Q: What does HSE06 give for tetragonal Nb3 Ni4 Ta1 in I4mm?
A: The density of states within about 0.4 eV of the Fermi energy is 0.465 states/eV per atom.

Task: estimate the r2SCAN+D3(BJ) result for CaLaCu2Si4 in Amm2.
Answer: density of states within about 0.4 eV of the Fermi energy 0.294 states/eV per atom

Task: estimate the r²SCAN result for Ni6MnBi in R-3m (2 + 2 superlattice).
Answer: density of states within about 0.4 eV of the Fermi energy 0.626 states/eV per atom, degree of spin polarisation around EF -28.79 % and maximum local spin moment 3.684 Bohr magnetons

Task: estimate the v2-sregTM result for HfTiFe8Zn2 in P-4m2 (1 + 1 superlattice) (remark: doubtful).
Answer: density of states within about 0.4 eV of the Fermi energy 0.710 states/eV per atom and degree of spin polarisation around EF -13.79 %

Task: estimate the r²SCAN result for tetragonal Mn1 Ni2 Pt1 in I4̄m2 (remark: not the ground state).
Answer: density of states within about 0.4 eV of the Fermi energy 0.871 states/eV per atom, degree of spin polarisation around EF -54.38 % and maximum local spin moment 3.796 Bohr magnetons

Task: estimate the vdW-DF-cx result for post-perovskite CaIrO₃.
Answer: density of states within about 0.4 eV of the Fermi energy 0.517 states/eV per atom and maximum local spin moment 0.273 Bohr magnetons

Q: What does BLYP give for orthorhombic Nb2 Ti1 in Cmcm?
A: The density of states within about 0.4 eV of the Fermi energy is 1.476 states/eV per atom.

Task: estimate the vdW-DF2 result for tetragonal Co2 Cu1 Sn1 in P4/mmm.
Answer: density of states within about 0.4 eV of the Fermi energy 1.265 states/eV per atom, degree of spin polarisation around EF -56.68 % and maximum local spin moment 0.799 Bohr magnetons

Q: What does r²SCAN give for Zr2SiGe in Pmc21 (1 + 1 superlattice)?
A: The density of states within about 0.4 eV of the Fermi energy is 0.284 states/eV per atom.

Q: What does r²SCAN give for monoclinic Au1 Cu1 Hg1 La1 in C2/m (2 + 2 superlattice)?
A: The density of states within about 0.4 eV of the Fermi energy is 0.544 states/eV per atom.

Task: estimate the HSE06 result for rhombohedral Al3 Co1 Ni2 Ru2 in R3m.
Answer: density of states within about 0.4 eV of the Fermi energy 0.333 states/eV per atom, degree of spin polarisation around EF -24.47 % and maximum local spin moment 2.290 Bohr magnetons

Q: What does HSE06 give for tetragonal Cr1 N1 Nb1 in P4/nmm?
A: The density of states within about 0.4 eV of the Fermi energy is 0.287 states/eV per atom.

Q: What does r²SCAN give for BaCoRhAs2 in I-4m2?
A: The density of states within about 0.4 eV of the Fermi energy is 0.738 states/eV per atom.

Task: estimate the v2-sregTM result for Ni4Si in I4/m.
Answer: density of states within about 0.4 eV of the Fermi energy 1.168 states/eV per atom

Task: estimate the optB88-vdW result for hexagonal Ag1 Au1 In4 in P6̄m2 (1 + 1 superlattice).
Answer: density of states within about 0.4 eV of the Fermi energy 0.382 states/eV per atom

Q: What does vdW-DF-cx give for hexagonal Ga1 Ir4 Pb1 Sn2 in P6̄m2 (2 + 2 superlattice)?
A: The density of states within about 0.4 eV of the Fermi energy is 0.488 states/eV per atom.